{"formula": "Ga and La co-doped wurtzite AlN (4.17% and 4.17% of cation sites, respectively)", "case": "0 GPa, one Al₄₄Ga₂La₂N₄₈ quasirandom supercell, spatially uniform +P to −P switching through P6_3/mmc", "xc": "r²SCAN+rVV10", "remark": "this method missed its lab check; real films switch at far lower fields", "forward intrinsic coercive field (maximum-slope estimate from the switching path) [MV/cm]": 33.7, "intrinsic coercive field for backward switching, from the steepest slope of the energy path [MV/cm]": 33.9}
{"formula": "amorphous indium-zinc oxide (1:3 In:Zn)", "case": "O atom (bonded to 1 In and 2 Zn; 2.47 Å from the defect) at interstitial H (charge -1; as H on metal; nearest metals Zn at 1.6 Å, Zn at 1.7 Å, In at 3.0 Å, Zn at 3.0 Å and In at 3.1 Å)", "xc": "r2SCAN", "remark": "such values missed their lab check; a learned potential made the glass; the structure isn't a minimum in HSE06; usually not the lowest form at this charge", "¹⁷O quadrupolar coupling constant C_Q [MHz]": 5.39, "η_Q": 0.31}
{"formula": "gas-phase ligand exchange NbCp(CO)4 + AlCl3 → NbCl(CO)4 + AlCpCl2", "xc": "ωB97M-V//ωB97X-D3(BJ)", "remark": "not checked against measurements; one step's saddle wasn't found in DFT", "H(TS) − ΣH(isolated starting reactants) at 298 K for step 1 of 2 on the singlet path [kJ mol⁻¹]": 50.8}
{"formula": "hexagonal GaN", "case": "Mg_Ga-Si_Ga, q = 0, point group C1", "xc": "PBEsol at r²SCAN's lattice", "mean Si–N distance (defect Si to 4 N neighbours) [angstrom]": 1.785}
{"formula": "RuF₅* → RuF₄* + F* on the Al-terminated RuAl(100) surface with 2.8 CH₃CH(CH₂)CH₃/nm² preadsorbed", "case": "supercell area of 1.07 nm²", "xc": "optB88-vdW//rev-vdW-DF2", "remark": "the same calculation in rev-vdW-DF2 missed its lab check on clean surfaces' barriers; any barrier to entering the layer is left out", "transition-state energy relative to the gas-phase reactant [eV]": -8.22}
{"formula": "4H-SiC", "case": "B_C-P_Si, 4H polytype, charge +1, spin 1/2, on the quasi-cubic site of C and the quasi-cubic site of Si, about C1 symmetry, nucleus: Si with 3 C at 1.88 to 1.90 Å and 1 B at 1.95 Å, 1.95 Å from the atom with the most spin", "xc": "DD-PBE0 on HSE06 geometries", "N↑ − N↓ in the atom's Voronoi cell [electrons]": 0.002}
{"formula": "bare InP(110)", "case": "surface P atom (bonded to 3 In, and to W of the adsorbate; 0.3 Å below the adsorbate-free surface's top heavy atom) beside the adsorbed product of the step WF6 → WF5* + F*, coverage 0.68 per nm²", "xc": "r²SCAN on r²SCAN+rVV10 geometries", "remark": "the product may have lower forms", "ground-state Bader charge of P [e]": -0.91}
{"formula": "Zn_6/c-TaN(100) (clean surface, distorted cubic substrate)", "case": "lowest-energy structure found, unreacted with the surface", "xc": "PBEsol", "remark": "the same calculation in r2SCAN+rVV10 missed its lab check; a larger cell may hold a lower, longer shape; a soft, vacancy-free slab, unlike the real crystal", "cluster binding energy per atom vs. separated adatoms on the surface (positive = bound) [eV]": 0.48, "detachment energy of one atom to an isolated adatom [eV]": 0.62, "E_form per atom (vs. bulk metal) [eV]": 0.41, "E_b/n relative to isolated gas-phase atoms (positive = bound) [eV]": 1.17, "energy to split into supported clusters of 4 and 2 atoms [eV]": 0.93, "energy to split into supported clusters of 3 and 3 atoms [eV]": 0.95}
{"formula": "o-HfO₂", "sg": "Pca2₁", "case": "N_O-Sc_Hf, charge +1, spin 1/2, on the O site with 3 Hf at a mean 2.10 Å, about C1 symmetry, nucleus: O with 4 Hf at 2.12 to 2.29 Å, 2.5 Å from the atom with the most spin", "xc": "PBEsol on HSE06 geometries", "remark": "the electron may be partly the host's own", "isotropic part of the ¹⁷O hyperfine tensor [MHz]": -5.90, "anisotropic ¹⁷O hyperfine coupling constant b (A∥ = a + 2b) [MHz]": -3.52, "¹⁷O quadrupolar coupling constant C_Q [MHz]": -1.41, "N↑ − N↓ in the atom's Voronoi cell [electrons]": 0.020}
{"formula": "amorphous indium-gallium oxide (1:2 In:Ga)", "case": "In atom (bonded to 5 O and 1 H; to 5 O without the defect; 1.94 Å from the defect) at an O vacancy holding one H (charge -1; as H on metal; the missing O was bonded to 2 Ga; nearest metals Ga at 1.4 Å, Ga at 1.7 Å, Ga at 2.6 Å, In at 2.9 Å and In at 3.5 Å)", "xc": "LAK on r²SCAN geometries", "remark": "such values missed their lab check, which had only other elements; a learned potential made the glass; metals trap two of the electrons, and in HSE06 such forms are almost never as stable as charge +1", "¹¹⁵In quadrupole coupling C_Q (eQV_zz/h) [MHz]": -206}
{"formula": "wurtzite AlN", "case": "Hf_Al-V_N, μ_tot(q = +1) = 1 μB, μ_tot(q = 0) = 2 μB", "xc": "DD-r²SCAN", "(1+/0) charge transition level above the VBM [eV]": 3.81, "(1+/0) charge transition level below the CBM [eV]": 2.84}
{"formula": "interstitial H in amorphous In-Ga oxide (In:Ga = 3:1)", "case": "180-atom sample no. 1, Fermi level at the conduction band minimum, against ½H2", "xc": "HISS", "remark": "a learned potential made the glass; not checked against measurements", "ΔE_f of the most stable configuration among the sites, q = +1 [eV]": -1.16}
{"formula": "rock salt MgO", "case": "Sc_Mg-Sc_Mg, charge 0, spin 1, about D2h symmetry, nucleus: Mg with 6 O at 2.08 to 2.15 Å, 2.95 Å from the atom with the most spin, mean of 4 alike", "xc": "HSE06", "C_Q(²⁵Mg) [MHz]": -1.11, "quadrupolar asymmetry parameter η_Q": 0.33, "N↑ − N↓ in the atom's Voronoi cell [electrons]": 0.022, "integrated p spin density inside the atomic PAW sphere [electrons]": 0.001, "d-projected spin magnetization within the atom's PAW sphere [electrons]": 0.002}
{"formula": "short-circuited capacitor of tetragonal P4mm PbZr₀.₅Ti₀.₅O₃(001) with Rh-terminated RhAl(001) electrodes", "case": "17 cation planes thick, ending in PbO, ordered alloy, CsCl-type RhAl strained to fit the film, abrupt single-domain model", "xc": "LDA on r²SCAN+rVV10 geometries", "remark": "the same calculation in HSE06 missed its lab check; the electrode is strained by up to 5.2%", "electron injection barrier at the electrode from which the polarization points away [eV]": 1.21, "electron injection barrier at the electrode to which the polarization points [eV]": 0.73, "hole injection barrier at the electrode from which the polarization points away [eV]": 1.13, "p-type SBH (polarization into the interface) [eV]": 1.61}
{"formula": "amorphous In-Ga-Zn oxide (In:Ga:Zn = 3:1:1)", "case": "In atom (with a share of the trapped electrons; neighbours O at 2.16, 2.18, 2.31 and 2.57 Å; nearest metal Zn at 2.68 Å; 2.62 Å from the defect) at an O vacancy holding one H (charge -1; as H on metal; the missing O was bonded to 2 In and 2 Zn; nearest metals Zn at 1.8 Å, Zn at 1.9 Å, In at 2.1 Å, In at 2.6 Å and Zn at 3.7 Å)", "xc": "LAK ΔSCF on r²SCAN geometries", "remark": "not checked against measurements; a learned potential made the glass; it may ionize in a larger cell; metals trap two of the electrons, and in HSE06 such forms are almost never as stable as charge +1; without the cell's charged background, about 0.2 eV higher per unit of positive charge", "ΔE_B(In 3d) with respect to the pristine-film In average [eV]": -0.71}
{"formula": "amorphous gallium-zinc oxide (1:2 Ga:Zn)", "case": "O atom (bonded to 1 Ga and 2 Zn; 3.84 Å from the defect) at interstitial H (charge -1; as H on metal; nearest metals Ga at 1.6 Å, Zn at 2.9 Å, Zn at 3.1 Å, Ga at 3.2 Å and Zn at 3.4 Å)", "xc": "LAK on r²SCAN geometries", "remark": "such values missed their lab check; a learned potential made the glass; usually not the lowest form at this charge", "¹⁷O quadrupolar coupling constant C_Q [MHz]": 3.95}
{"formula": "RhAl", "sg": "Pm-3m", "case": "Re migration by the vacancy mechanism, on Al's site, paired with a vacancy of Al", "xc": "RPBE on r²SCAN geometries", "remark": "the same calculation in r2SCAN missed its lab check", "Q at fixed vacancy concentration [eV]": 3.04}
{"formula": "hydroxylated monoclinic ZrO₂(-111) surface (4.5 bridging OH/nm²)", "case": "surface O atom (bonded to H and Zr, and to Hf of the adsorbate; donating an H bond to O; 0.9 Å above the adsorbate-free surface's top heavy atom) beside reacted Hf(NEt2)4 (turned into C16H41HfN4 (with H from the slab, on O)), coverage 0.56 × 10¹⁴ cm⁻²", "xc": "HSE06 ΔSCF on r²SCAN+rVV10 geometries", "remark": "its lab check passed, but had no case like this; other products may be lower", "binding energy E_b of the oxygen 1s level with respect to the vacuum level of the surface without adsorbates (calibrated to one measured line) [eV]": 535.58, "O 1s BE shift from the substrate signal [eV]": 0.95}
{"formula": "Si₀.₅Ge₀.₅(100)-(2×1):H (one H per dimer atom)", "case": "etch step (*Ge)2(*SiH)Ge• + CH3F(g) → (*Ge)2(*SiH)GeF + CH3(g) (the dangling bond taking F from CH3F), cell area 1.22 nm²", "xc": "transition-state theory on HSE06-D3(BJ)//r²SCAN+rVV10 with a ωB97M-V cluster correction", "remark": "r2SCAN+rVV10 missed its lab check on barriers; one random arrangement of the alloy; semilocal DFT tends to lower or remove radicals' barriers", "decadic logarithm of the barrier-crossing frequency per vacant site in s⁻¹ from the gas at 1 Torr and 25 °C": -16.1, "decadic logarithm of the barrier-crossing frequency per vacant site in s⁻¹ from the gas at 1 Torr and 250 °C": -7.4, "decadic logarithm of the barrier-crossing frequency per vacant site in s⁻¹ from the gas at 1 Torr and 600 °C": -2.4, "log10 k (k in s⁻¹, reaction from the adsorbed state, 25 °C)": -9.8, "log10 k (k in s⁻¹, reaction from the adsorbed state, 250 °C)": 0.0}
{"formula": "Co_4 on H-terminated α-cristobalite SiO₂(101) (Si-H density 4.9 nm⁻²)", "case": "lowest-energy 3D or upright configuration", "xc": "r²SCAN+rVV10", "minimum Co–Co distance within the cluster [angstrom]": 2.23, "minimum distance to surface H atoms [angstrom]": 1.53, "Bader net charge on the supported cluster (positive = electron-deficient) [e]": 0.22, "net Hirshfeld spin moment of the cluster [Bohr magnetons]": 6.5, "cluster adhesion energy referenced to the unrelaxed gas-phase cluster in its supported shape (positive means bound) [eV]": 2.43}
{"formula": "amorphous multicomponent oxide with In, Ga and Zn cations in a mole ratio of 1:4:1", "case": "O atom (neighbours Ga at 1.89 Å (which has 4 O), Ga at 1.96 Å (4 O), Ga at 1.98 Å (4 O), Zn at 2.19 Å (4 O); 3.83 Å from the defect) at an O vacancy (charge +2; the missing O was bonded to 3 Ga; nearest metals Ga at 2.4 Å, Ga at 2.8 Å, Ga at 2.9 Å, Ga at 3.2 Å and Ga at 3.3 Å)", "xc": "r²SCAN ΔSCF", "remark": "not checked against measurements; a learned potential made the glass; includes a lasting rearrangement of the glass; without the cell's charged background, about 0.2 eV higher per unit of positive charge", "ΔE_B(O 1s) with respect to the pristine-film O average [eV]": 1.24}
{"formula": "As dangling bond (back-bonded to two Ga and one In) near the Al₂O₃/In₀.₅Ga₀.₅As(110) interface", "case": "1.1 Å into the In0.5Ga0.5As from interface 2, the lower (110) face of In0.5Ga0.5As against Al2O3, total charge 0, reaction: As-H + HF → As-F + H2", "xc": "r2SCAN", "remark": "one path at one site in one model; an end point may not be fully relaxed; more than one step, with one saddle converged; the path dips below its start; the path dips below its end; only H's modes are counted; not checked against measurements", "ZPE correction to E_a,fwd with ordinary hydrogen (protium) [eV]": -0.094, "ΔZPE of the forward barrier for D [eV]": -0.067, "ΔZPE‡_rev (H) [eV]": -0.002, "ΔE_ZPE,rev (D) [eV]": -0.002, "ZPE(final state) − ZPE(initial state), H isotope [eV]": -0.092, "ΔZPE of reaction for D [eV]": -0.065}
{"formula": "amorphous gallium-zinc oxide (1:1 Ga:Zn)", "case": "O atom (bonded to 1 Ga and 3 Zn at 1.92 to 2.09 Å), quenched, defect-free, sample ID 5", "xc": "r²SCAN with semicore states", "remark": "such values missed their lab check; a learned potential made the glass", "¹⁷O quadrupolar coupling constant C_Q [MHz]": -2.51}
{"formula": "reactant complex of the gas-phase ligand exchange Sc(MeCp)3 + AlCl3 → Sc(MeCp)2Cl + Al(MeCp)Cl2", "case": "spin multiplicity 1", "xc": "ωB97X-D3(BJ)", "distance between the Sc and C atoms whose bond is broken in the reaction [angstrom]": 2.49, "Sc-C MBO (bond broken on reaction)": 0.93, "distance between the Al and Cl atoms whose bond is broken in the reaction [angstrom]": 2.12, "Al-Cl MBO (bond broken on reaction)": 1.11, "d(Sc–Cl) for the bond formed by the reaction [angstrom]": 5.78, "Mayer bond order of the Sc–Cl bond formed in the reaction": 0.00}
{"formula": "amorphous indium-gallium oxide (1:5 In:Ga)", "case": "O atom (bonded to 2 In and 1 Ga; 3.19 Å from the defect) at interstitial H (charge -1; as H on metal; nearest metals Ga at 1.6 Å, Ga at 2.1 Å, In at 2.9 Å, Ga at 3.0 Å and Ga at 3.0 Å)", "xc": "HSE06 on r²SCAN geometries", "remark": "such values missed their lab check; a learned potential made the glass; usually not the lowest form at this charge", "¹⁷O quadrupolar coupling constant C_Q [MHz]": 4.90}
{"formula": "product complex of the gas-phase silylation Cu(hfac)(cod) + SiH4 → Cu(SiH3)(cod) + Hhfac", "case": "singlet; Hhfac: hexafluoroacetylacetone (enol), cod: 1,5-cyclooctadiene, hfac: hexafluoroacetylacetonate", "xc": "ωB97X-D3(BJ)", "entropy difference ΔS vs. free reactants (298 K, 1 bar) [J/(mol K)]": -159.2, "length of the additional C-Si bond between the two reactants [angstrom]": 3.12, "bond order (Mayer) of the additional C···Si bonding interaction between the reactants": 0.16, "net Hirshfeld charge on the first reactant moiety [e]": 0.13}
{"formula": "SiO₂/4H-SiC(11-20) stack", "case": "C atom (bonded to 4 Si at 1.83 to 1.90 Å; 3.1 Å from the defect's centre; 2.2 Å into the 4H-SiC from the interface) at Si on C's site (charge 0; 3.7 Å into the 4H-SiC from the interface) in a stack", "xc": "PBEsol ΔSCF on HSE06 geometries", "remark": "atoms' shifts narrowly missed their lab check; one small model of the interface", "XPS binding-energy shift of C 1s from the same atom's defect-free value [eV]": -0.03, "initial-state part of the defect-induced C 1s BE shift (same atom, with vs. without the defect) [eV]": 0.03, "final-state (screening) contribution to the C 1s binding energy shift relative to the same atom in the defect-free structure [eV]": -0.06}
{"formula": "Ba- and Ta-codoped o-HfO₂ (Pca2₁), Ba at 6.25% and Ta at 12.5% of the cation sublattice", "case": "stress-free, single Hf₂₆Ta₄Ba₂O₆₄ special quasirandom structure, lowest-barrier path found without constraints for polarization reversal in 32 formula units", "xc": "HSE06 on r²SCAN+rVV10 geometries", "remark": "not checked against measurements", "barrier height for polarization switching [meV per formula unit]": 15.6}
{"formula": "amorphous In-Zn oxide (In:Zn = 1:5)", "case": "O atom (neighbours Zn at 1.90 Å (which has 3 O), Zn at 1.92 Å (4 O), Zn at 2.01 Å (4 O), Zn at 2.04 Å (4 O); 2.4 Å from the defect) at an O vacancy (charge +2; the missing O was bonded to 4 Zn; nearest metals Zn at 1.9 Å, Zn at 2.3 Å, Zn at 2.3 Å, Zn at 2.6 Å and Zn at 3.1 Å)", "xc": "r²SCAN with a full core hole", "remark": "such values missed their lab check; a learned potential made the glass", "O K-edge onset energy relative to that of the same atom in the defect-free cell [eV]": 0.21, "centre-of-gravity shift of the O K-edge absorption spectrum with respect to the same atom in the defect-free cell [eV]": 0.11}
{"formula": "amorphous Ga-Zn oxide (Ga:Zn = 5:1)", "case": "O atom (bonded to 2 Ga and 1 Zn; 3.16 Å from the defect) at interstitial H (charge +1; as a hydroxyl; nearest metals Ga at 2.4 Å, Ga at 2.4 Å, Ga at 2.5 Å, Ga at 2.9 Å and Zn at 3.1 Å)", "xc": "HSE06 on r²SCAN geometries", "remark": "such values missed their lab check; a learned potential made the glass", "¹⁷O quadrupolar coupling constant C_Q [MHz]": 5.47}
{"formula": "Zn-decorated Σ3(111)/[1-10] coherent twin GB in fcc-Ir", "case": "substitutional solute on the Ir site, 5.21 atoms nm⁻²", "xc": "PBEsol + spin-orbit coupling + Landauer transport", "remark": "the same calculation in r2SCAN missed its lab check on pure metals' clean boundaries; may not be converged", "impurity-induced excess boundary resistance (resistance × area) [fΩ m²]": 0.527, "specific resistance (resistance × area) [fΩ m²]": 0.665, "average reflection probability R [%]": 54.7, "Landauer conductance divided by cross-sectional area [×10¹⁵ S/m²]": 0.8234}
{"formula": "GaN:Sc (P6₃mc) with [Sc] = 6.1×10²⁰ cm⁻³ (1.39% of Ga sites)", "case": "periodic neutral impurities, r2SCAN lattice of the undoped host, spin-orbit coupling neglected", "xc": "LAK on r²SCAN geometries", "remark": "not checked against measurements", "CB velocity ratio (doped/undoped, corrected for zone folding, at the E_F expected for 1 e⁻ per dopant)": 0.99, "conduction-band unfolding weight at the nominal Fermi energy for one electron per impurity [%]": 99, "fraction of conduction-band weight on scandium at the level one electron per dopant would fill to [%]": 0.5, "conduction-band character from the original atom on the dopant site before substitution, at the one-electron-per-dopant Fermi level [%]": 0.5}